We ran DD-PBE0 on HSE06 geometries on Mg on Hf's site next to Zr on Hf's site in monoclinic HfO2 (space group P21/c) (charge -1, spin 1/2, about C1 symmetry, nucleus: Hf with 7 O at 2.04 to 2.23 Å, 2.23 Å from the atom with the most spin) (remark: this charge is never the stable one; the isotropic part lacks core polarization) and found that its Hf-177 isotropic HFCC is -15.7 MHz and its dipolar ¹⁷⁷Hf hyperfine coupling constant T (A∥ = a_iso + 2T) is -0.71 MHz.